According to DFT (PBEsol), a film, in (001) orientation, of La3 Rh1 Se2 (thickness ≈ 9 Å, indices referred to the ordered cell) has an average DOS within approximately ±0.2 eV of the Fermi level of 0.806 states/eV per atom.
At the r2SCAN+SOC level, a Ga5 Ir1 Sc3(10-10) slab (P-62m, hexagonal) (22.8 Å thin film) shows an average DOS within approximately ±0.2 eV of the Fermi level of 0.425 states/eV per atom.
According to hybrid DFT (HSE06), Y2Ga2Se (R-3m) has an average DOS within approximately ±0.2 eV of the Fermi level of 0.186 states/eV per atom.
According to r2SCAN+D4+SOC, the (110) surface of AgZn2Ga (P4/mmm) (9.6 Å film) (remark: doubtful) has an average DOS within approximately ±0.2 eV of the Fermi level of 0.206 states/eV per atom.
According to hybrid DFT (HSE06), the (11-20) surface of PtAu3 (R-3m) (4.3 Å film) (remark: doubtful) has an average DOS within approximately ±0.2 eV of the Fermi level of 0.487 states/eV per atom.
According to hybrid DFT (HSE06), Al2 Au4 Cu1 Mg1 (R-3m, rhombohedral) has an average DOS within approximately ±0.2 eV of the Fermi level of 0.213 states/eV per atom.
According to BEEF-vdW, a Pt1 Ta5(010) slab (Cmmm, orthorhombic) (20.2 Å thin film) has an average DOS within approximately ±0.2 eV of the Fermi level of 0.964 states/eV per atom.
At the DFT (r2SCAN) level, an Al1 Co1 Ti1(001) slab (Cmcm, orthorhombic) (4.0 Å thin film) shows an average DOS within approximately ±0.2 eV of the Fermi level of 1.112 states/eV per atom.
At the DFT (r2SCAN) level, Ge2Te3 (R-3m) shows an average DOS within approximately ±0.2 eV of the Fermi level of 0.532 states/eV per atom.
At the DFT (r2SCAN) level, YFeGe2 (R-3m) (remark: not the ground state) shows an average DOS within approximately ±0.2 eV of the Fermi level of 0.465 states/eV per atom, a mean carrier speed at the Fermi energy of 4.445 10⁵ m/s, a spin polarization near EF of -42.06 % and a highest spin moment of any atom of 2.272 μ_B.
According to DFT (r2SCAN), a Cu2 Pt1(11-20) slab (P-3m1, trigonal) (8.0 Å thin film) has an average DOS within approximately ±0.2 eV of the Fermi level of 0.561 states/eV per atom.
At the HISS level, an Ag3 Au8(100) slab (C2/m, monoclinic) (8.8 Å thin film) shows an average DOS within approximately ±0.2 eV of the Fermi level of 0.248 states/eV per atom.
At the DFT (PBEsol) level, a Ba1 Ca1(100) slab (P4/nmm, tetragonal) (9.3 Å thin film) shows an average DOS within approximately ±0.2 eV of the Fermi level of 1.502 states/eV per atom.
According to optB88-vdW, the (0001) surface of Ni3In (P63/mmc) (4.2 Å film) has an average DOS within approximately ±0.2 eV of the Fermi level of 1.312 states/eV per atom, a spin polarization near EF of -65.28 % and a highest spin moment of any atom of 0.408 μ_B.
According to DFT (r2SCAN), Co2 Ni1 Si5 V1 (P3m1, trigonal) has an average DOS within approximately ±0.2 eV of the Fermi level of 0.228 states/eV per atom.
At the hybrid DFT (HSE06) level, an Ag1 Cu5(110) slab (Amm2, orthorhombic) (5.5 Å thin film) (remark: doubtful) shows an average DOS within approximately ±0.2 eV of the Fermi level of 0.232 states/eV per atom.